Computed values

Ta6Mo in C2/m, (001) facet, 7.2 Å thin film by DFT-PBEsol => electronic DOS in a window of about ±0.2 eV centered on the Fermi energy 1.062 states/eV per atom
La2Si2O7 in P21/m, Bi substituting for Si (site 2 of 2), 12.5% Bi by DFT (r2SCAN) => total magnetic moment per cell 1 Bohr magnetons, largest on-site spin moment 0.293 Bohr magnetons
InGaS3 in R32, (10-10) surface, 5.6 Å film by PET-MAD-S 1.6 (machine-learned potential) => surface energy 0.09 J m-2
Cu3In2GaSe6 in P-4m2, neutral In-site vacancy, 24 atoms/cell by DFT-PBEsol => largest on-site spin moment 0.093 Bohr magnetons